Simulation summary

ReCrB2 in Amm2 / HSE06 / S-wave velocity of the polycrystalline material 4.071 km/s / Debye temperature ΘD from the average sound velocity 648.4 K
SrPb3Se4 in Cmmm / LDA / wavenumber of the lowest-lying optical phonon at the Brillouin zone centre (negative if imaginary) 37.61 cm-1
In4Al2N3P3 in No. 21 / MACE-MPA-0 (machine-learned potential) (remark: without LO-TO splitting) / maximum zone-center phonon frequency (no LO-TO splitting) 544 cm-1
SrNiTeO6 in No. 149 / r²SCAN / calculated band-gap energy 1.70 eV